- Ge(100)-(2×1) with 0.5 ML OH and 0.5 ML H (one of each on every dimer, OH all on one side of the row), band of the bend of GeH bonded to three Ge (2 modes per cell) at the reacting site before the step O-H* + Hf(NMe2)4 → O-Hf(NMe2)3* + HNMe2, computational cell 1.3 nm² in area: GGA-PBEsol harmonic wavenumber (intensity-weighted mean) 519 cm-1
- surface reaction CFO_ads → CF_ads + O_ads on single-crystal Mo(110): optB88-vdW//rev-vdW-DF2 (remark: the same calculation in rev-vdW-DF2 missed its lab check) activation barrier from the adsorbed reactant 0.30 eV
- amorphous oxide with a metal composition of In:Ga:Zn = 1:1:4, O atom (neighbours Ga at 1.80 Å (which has 4 O), Zn at 1.88 Å (4 O), Zn at 1.96 Å (4 O); 2.3 Å from the defect) at interstitial H (charge 0; as H on metal; nearest metals Zn at 1.8 Å, Zn at 2.1 Å, Ga at 2.4 Å, Zn at 2.4 Å and Zn at 2.9 Å): HSE06 on r²SCAN geometries (remark: a learned potential made the glass; this form is never the stable one in HSE06) net s spin on the atom (in its PAW sphere) 0.008 electrons, net p spin on the atom (in its PAW sphere) 0.099 electrons
- amorphous oxide with a metal composition of In:Ga:Zn = 2:2:1, Ga atom (bonded to 5 O at 1.86 to 2.06 Å) (the 2nd highest in coupling of 3 such), defect-free quenched configuration #5: HSE06 on r²SCAN geometries (remark: such values missed their lab check; a learned potential made the glass) quadrupole coupling C_Q of ⁷¹Ga -12.9 MHz
- β-silicon nitride, Re_Si center, N↑ − N↓ equivalent to 2 μB at q = -5 and 1 μB at q = -6: HSE06 (remark: an unsure charge correction; such values missed their lab check) relaxation energy (charge -5, from the geometry of charge -6) 0.73 eV, Huang Rhys factor (charge -5, from the geometry of charge -6) 13, effective phonon energy (charge -5, along the -5/-6 configuration coordinate) 45 meV, relaxation energy (charge -6, from the geometry of charge -5) 0.79 eV, Huang Rhys factor (charge -6, from the geometry of charge -5) 14, effective phonon energy (charge -6, along the -5/-6 configuration coordinate) 46 meV
- H-terminated Si(111) with one H per top-layer Si atom, etch step (*Si)3SiH + H2O(g) → (*Si)2SiH(OH) + *SiH (H2O breaking the Si-Si back bond), periodic surface cell, 1.15 nm² in area: r²SCAN+rVV10 (remark: this method missed its lab check on barriers) activation barrier (from the adsorbed state) 1.76 eV, transition-state energy (relative to the separated reactants) 1.65 eV, reverse barrier 1.56 eV, overall barrier (largest rise from any state to a later one) 1.76 eV
- HfZrO₄ (HZO) [Pc, No. 7], Si_Hf–Hᵢ pair, polar orthorhombic phase, Hf and Zr in alternate (001) planes, charge -1, C1 symmetry, local vibrational mode: the 2nd highest of 6, a bend or wag of H across its bond to Si: RPBE at r²SCAN's lattice harmonic wavenumber 944 cm-1
- wurtzite ZnO with Mg on 66.7% of the cation sites, (0001) film at -2% biaxial strain, one quasi-random Mg32Zn16O48 cell: LDA (remark: not checked against measurements) static permittivity perpendicular to c (at fixed strain) 6.24, static permittivity along c (at fixed strain) 7.01